Simulation summary

Q: What does optB88-vdW//rev-vdW-DF2 give for *NH$_{3}$ → *NH$_{2}$ + *H on Mo(110) predosed with oxygen to 8.0 atoms nm⁻² (in-plane cell area 1.12 nm²) (remark: the same calculation in rev-vdW-DF2 missed its lab check on clean surfaces' barriers; any barrier to entering the layer is left out)?
A: The transition-state energy relative to the gas-phase reactant is -0.14 eV.

Task: estimate the RPBE//rev-vdW-DF2 result for the reaction Ru(C6H6)(chd)* → Ru(C6H6)* + chd* on Ru(0001) precovered with 10.1 H per nm² (1.59 nm² cell, chd: 1,3-cyclohexadiene) (remark: the search may have missed a lower arrangement of the layer; only an estimate, as no saddle converged).
Answer: transition-state energy relative to the gas-phase reactant 6.04 eV

Q: What does optB88-vdW//rev-vdW-DF2 give for the reaction SiH3N(CH3)2* → N(CH3)2* + SiH3* on Si-terminated tetragonal MoSi2(112) precovered with 12.1 O per nm² (in-plane cell area 1.24 nm²) (remark: the same calculation in rev-vdW-DF2 missed its lab check on clean surfaces' barriers; the layer has a lower arrangement that the search missed; the surface itself rearranges; may include a further rebuilding of the surface; any barrier to entering the layer is left out)?
A: The transition-state energy relative to the gas-phase reactant is -0.31 eV.

Task: estimate the rev-vdW-DF2 result for the decomposition of *RhCl(PF3)2 to *RhCl(PF3) and *PF3 on NH-modified Rh(111) (NH coverage 3.8 nm⁻²) (1.57 nm² cell) (remark: this method missed its lab check on clean surfaces' barriers).
Answer: transition-state energy relative to the gas-phase reactant -3.05 eV and difference in gas-referenced transition-state energy between the covered and clean surfaces (covered − clean) 0.15 eV

Q: What does RPBE//rev-vdW-DF2 give for the surface reaction SiH$_{2}$Br$_{2}$(ads) → SiHBr$_{2}$(ads) + H(ads) on C49-TiSi$_{2}$(021) with Si termination (lattice parameters a < c < b) (remark: DFT didn't follow the whole path)?
A: The transition-state energy relative to the gas-phase reactant is 0.56 eV.

Task: estimate the rev-vdW-DF2 result for SiClI$_{3}$* dissociation to SiI$_{3}$* + Cl* on Si-terminated PtSi(011) (cell axes ordered b < a < c) (remark: this method missed its lab check; the path may rise further; it probably has a faster way to split; only an estimate, as no saddle converged).
Answer: transition-state energy relative to the gas-phase reactant -0.68 eV

Q: What does optB88-vdW//rev-vdW-DF2 give for the reaction CuCl* → Cu* + Cl* on Al-terminated θ-CuAl2(001) precovered with 6.8 CH3 per nm² (1.46 nm² cell) (remark: the same calculation in rev-vdW-DF2 missed its lab check on clean surfaces' barriers; the saddle has no imaginary mode on a rigid slab; the surface itself rearranges; the layer rearranges into a higher form than its reference, and a lower one may exist)?
A: The transition-state energy relative to the gas-phase reactant is -2.37 eV.

Task: estimate the rev-vdW-DF2 result for the reaction Ir(EtCp)(cod)* → Ir(cod)* + (EtCp)* on Ir(111) precovered with 5.0 O per nm² (1.61 nm² cell, cod: 1,5-cyclooctadiene) (remark: this method missed its lab check on clean surfaces' barriers; any barrier to entering the layer is left out; the saddle is mainly another motion than the bond's breaking).
Answer: transition-state energy relative to the gas-phase reactant -0.41 eV

Q: What does r2SCAN+rVV10//rev-vdW-DF2 give for the reaction Al(CH2CHCH2)(N(CH3)2)2* → Al(N(CH3)2)2* + CH2CHCH2* on Al/Co-terminated CoAl(110) (remark: the same calculation in rev-vdW-DF2 missed its lab check; the slab's lower magnetic state isn't used)?
A: The transition-state energy relative to the gas-phase reactant is -3.42 eV.

Task: estimate the r2SCAN+rVV10//rev-vdW-DF2 result for the dissociation of SiCl$_{3}$OC(CH$_{3}$)(CHC(CH$_{3}$)(O))* into acac* and SiCl$_{3}$* on Ru/Si-terminated RuSi(110) (CsCl structure) (acac: acetylacetonate) (remark: the same calculation in rev-vdW-DF2 missed its lab check; DFT didn't follow the whole path).
Answer: transition-state energy relative to the gas-phase reactant -0.52 eV